Computed values

HSE06 on r2SCAN+rVV10 geometries predicts that monoclinic (P21/c) HfO2 with La on 6.25% of the cation sites and Mo on 3.12% of the cation sites (stress-free, one quasi-random Hf29La2MoO64 cell) (remark: not checked against measurements) has a calculated band gap (counting any defect levels) of 3.09 eV.

r2SCAN+rVV10 predicts that a top Sr atom (originally bonded to 7 F) carrying 1 acac (the surface has 1 F fewer) on SrF2 (111) surface (cell area 1.29 nm²) has a Bader charge on Sr of 1.73 e, a total Bader charge of the ligands of -0.86 e, an outward movement of the Sr atom of 0.09 angstrom, a bond length from the Sr atom to its nearest bonded surface atom of 2.43 angstrom and a number of bonds anchoring the strontium atom to the surface that remain of 6.